Simulation summary

Formula	Symmetry	Theory	Heat of formation [eV/atom]
Pd<sub>6</sub>Au<sub>3</sub>In<sub>2</sub>Sb	No. 71	r2SCAN meta-GGA	-0.4
CaCu<sub>2</sub>SiSe<sub>4</sub>	No. 23	PBEsol+D3(BJ)	-0.6